{"compound": "HF-covered Si(111)-(2×2) adatom–rest-atom reconstruction (0.7 HF per nm², starting from the bare surface)", "system": "1.53 nm^2 surface supercell", "method": "HSE06//r2SCAN+rVV10", "remark": "a rebuilt layer, which a real surface needn't reach; r2SCAN+rVV10 missed its lab check on level shifts", "shift of the vacuum level from the unmodified surface (against the potential deep in the slab) [eV]": 0.09}
{"compound": "tetragonal Ti₂N", "space_group": "P4₂/mnm, #136", "system": "Clᵢ defect, lowest-energy site, Cl referenced to HCl with H₂ as by-product", "method": "r2SCAN+rVV10 on rescaled r2SCAN geometries", "remark": "not checked against measurements; the lowest interstitial has a host atom off its site, which may take a high barrier to reach; in the undisturbed crystal it would dissolve less, bind to vacancies more strongly and perhaps move faster", "solution energy (without zero-point energy) [eV]": 2.34, "solution energy (with zero-point energy from r2SCAN) [eV]": 2.37}
{"compound": "the gas-phase dissociative ionization e⁻ + Si(NMe2)2 → Si(NMe2) + NMe2⁺ (rearranged) + 2 e⁻", "method": "CCSD(T)//ωB97X-D3(BJ)", "remark": "not checked against measurements", "thermochemical threshold energy at 0 K [eV]": 9.32}
{"compound": "bare Rh(111)", "system": "surface Rh atom (bonded to 9 Rh, and to Br of the adsorbate; 0.1 Å above the adsorbate-free surface's top heavy atom; one of 3 alike) beside intact adsorbed SiBr4, coverage 1.01 per nm²", "method": "RPBE ΔSCF on r2SCAN+rVV10 geometries", "remark": "its lab check passed, but had no case like this; at best metastable, as a reacted form is lower", "core-level Rh 3d5/2 binding energy (from the Fermi level, calibrated to one measured line) [eV]": 306.84, "core-level Rh 3d5/2 binding-energy shift (relative to the substrate's own line) [eV]": -0.38}
{"compound": "cubic Mo", "space_group": "Im-3m, #229", "system": "freestanding NW (wire axis ∥ [110], D = 0.42 nm), 4 atoms per unit cell", "method": "RPBE on rescaled r2SCAN geometries", "remark": "not checked against measurements", "excess energy over the bulk crystal (0 K) [eV/atom]": 2.470, "excess energy per nominal surface area (0 K) [J/m²]": 2.64}
{"compound": "[Sc(C₅H₇O₂)(H₂O)₅]²⁺ = [Sc(C₅H₇O₂)(OH)(H₂O)₃]⁺ + H₂O + H⁺ (aqueous)", "system": "ligand, in any protonation state: acetylacetonate", "method": "r2SCAN-D4/SMD//B3LYP-D4 with 12 explicit outer waters", "remark": "the same calculation in ωB97M-V/SMD missed its lab check; the method's mean absolute error on like measurements is 2.6 log units", "pKa at 25 °C": -0.2}
{"compound": "amorphous indium gallium zinc oxide with an atomic ratio of In:Ga:Zn = 4:1:1", "system": "O atom (bonded to 3 In and 1 Zn at 1.99 to 2.17 Å), no defects, quench #5", "method": "r2SCAN with semicore states", "remark": "such values missed their lab check; a learned potential made the glass", "quadrupole coupling C_Q of ¹⁷O [MHz]": -1.37}
{"compound": "V_O with two trapped H atoms in a-InGaZnO₄ quenched at 3 K/ps", "system": "mean of the values at the individual sites", "method": "HSE06 (relaxed in HSE06) + transition-state theory with r2SCAN prefactors", "remark": "a learned potential made the glass; not checked against measurements; only 4 of 8 sites gave a value; in r2SCAN it would probably ionise first at some sites", "log10 of the lowest-barrier hop's rate per second (charge 0, from two H on metals to one H on metal and a hydroxyl, at 100 °C)": -3.4, "log10 of the lowest-barrier hop's rate per second (charge 0, from two H on metals to one H on metal and a hydroxyl, at 250 °C)": 1.3, "log10 of the lowest-barrier hop's rate per second (charge 0, from two H on metals to one H on metal and a hydroxyl, at 400 °C)": 4.0}